Calculated properties

Compound & Symmetry & Theory & Ordinary-ray index of refraction at a wavelength of 589 nm & RI at 589 nm (along c) \\
\hline
Ac2 Ba1 O5 Zn1 & I4/mcm & r2SCAN shifted to the HSE06 gap & 2.05 & 2.04 \\